At the DFT (PBEsol) level, a neutral Sb vacancy (next to 1 Ga and 3 In) in In5GaSb6 in P2 (24-atom host supercell, chemical potentials taken from the elemental phases) shows a ΔE_f of 2.16 eV.
At the optB88-vdW level, a neutral Pt vacancy (8-fold site) in Nb4Pt5Ge5 in C2 (28-atom host supercell, chemical potentials taken from the elemental phases) shows a ΔE_f of 3.04 eV.
At the DFT (PBEsol) level, a neutral Ta vacancy in Ta2CN in P-6m2 (36-atom host supercell, chemical potentials taken from the elemental phases) shows a ΔE_f of 4.54 eV.
According to PET-OMAD-S (machine-learned potential), a neutral Sn vacancy in ZnSn4 in C2/c (30-atom cell, Sn-rich) has a ΔE_f of 0.50 eV.